Sr₃RhC₃P₂N (No. 6)
functional: LAK
remark: doubtful: it includes the strain energy of another functional's geometry
formation energy: -0.45 eV/atom

carbon diselenide (No. 64)
functional: PET-OMat-S (machine-learned potential)
remark: doubtful: it includes the strain energy of another functional's geometry
formation energy: 0.66 eV/atom

intermetallic PdCu₂In₂ (No. 166)
functional: HSE06
formation energy: -0.27 eV/atom

lithium niobium nitride (LiNbN₂) (No. 166)
functional: r2SCAN
formation energy: -0.91 eV/atom

cesium magnesium silicide (Cs₂MgSi) (No. 63)
functional: SOGGA
formation energy: 0.08 eV/atom

Sr₄Au₄AsPBi₂ (No. 156)
functional: rMS-RPBEl
remark: doubtful: it includes the strain energy of another functional's geometry
formation energy: -0.80 eV/atom

tantalum tungsten niobium selenide (Ta₂WNbSe₈) (No. 187)
functional: LDA
remark: doubtful: it includes the strain energy of another functional's geometry
formation energy: -0.74 eV/atom

CoPt4Ge3 (I4/mmm)
functional: SOGGA
formation energy: -0.19 eV/atom